Compound, Case, Functional, Remark, Result
aqueous [Ti(H3SiO4)(OH)3(H2O)2], "distorted octahedral, singlet, ligand bound by 1 O, protonated at O ×3; ligand, in any protonation state: silicate", ωB97M-V/SMD//B3LYP-D4 with no outer waters, -, Ti–O(ligand) Wiberg bond index 0.78; minimum Ti–OH Wiberg bond order 0.76; maximum Ti–OH Wiberg bond index 0.98; lowest Ti–OH2 Wiberg bond index 0.19; maximum titanium–water bond order (Wiberg) 0.27
"hydroxylated monoclinic ZrO2(-111), with 4.5 bridging OH per nm², after adsorbing 6.0 HF per nm²", 1.33 nm² cell, HSE06//r2SCAN+rVV10, "a rebuilt layer, which a real surface needn't reach", Ev of the slab relative to E_vac -7.54 eV; E_LUMO − E_vac of the slab -2.07 eV